Simulation summary

Crystal, Symmetry, System, Theory, Remark, Result, experiment
aluminum niobate, P2/c, -, PBEsol, doubtful, m_h* (harmonic average over directions) 2.068 mₑ, -
Na2Ta2SeS3, P3m1, -, HLE17, doubtful, m_h* (harmonic average over directions) 0.592 mₑ, -
Li2MgCd3Sc2Te8, C2, -, r2SCAN, doubtful, m_h* (harmonic average over directions) 0.947 mₑ, -
rhombohedral bismuth telluride, R-3m, -, LDA, -, m_h* (harmonic average over directions) 0.128 mₑ, hole mass = 0.21 m_e (300 K)
Nb4Co4SiGe3, P-43m, -, revTPSS, doubtful, m_h* (harmonic average over directions) 0.583 mₑ, -
RbInS2, R-3m, -, HSE06, doubtful, m_h* (harmonic average over directions) 0.669 mₑ, -
Ga2Al3PSb4, C2, -, r2SCAN, -, m_h* (harmonic average over directions) 0.164 mₑ, -
GeBi2Se4, R3m, -, TPSS, doubtful: the gap is so narrow that the bands may be inverted, m_h* (harmonic average over directions) 0.529 mₑ, -
Mo2S2SeTe, Pm, "two-dimensional structure, 2L", r2SCAN, -, m_h* (harmonic average over directions) 3.079 mₑ, -
KRhSeS, C2/m, -, PBEsol, -, "m_h* (harmonic average over directions) 1.275 mₑ; arithmetic mean of the Voigt and Reuss shear moduli 33.13 GPa; modulus of elasticity (Hill average) 84.71 GPa; ω_max(Γ) of the simulation cell 309.1 cm^-1; energy of mixing ΔE_mix (reference states: KRhSe2 and KRhS2, both in space group P-3m1) 11.06 meV/atom; Poisson's ratio (Hill) 0.278", -
gallium niobate, C2/m, -, r2SCAN, doubtful, m_h* (harmonic average over directions) 2.308 mₑ, -
LuScC3N6, R3, -, LDA, -, m_h* (harmonic average over directions) 1.041 mₑ, -
SnSO5, C2/c, -, r2SCAN, doubtful, m_h* (harmonic average over directions) 5.556 mₑ, -
lutetium oxyselenide, P6_3/mmc, -, r2SCAN, -, m_h* (harmonic average over directions) 0.673 mₑ, -
InAl2Se3, C2/m, -, rev-vdW-DF2, -, m_h* (harmonic average over directions) 0.698 mₑ, -
Cd4As5P3, P1, -, r2SCAN, -, "m_h* (harmonic average over directions) 0.614 mₑ; energy of mixing ΔE_mix (reference states: CdP2 and CdAs2, both in space group Pna21) 21.72 meV/atom", -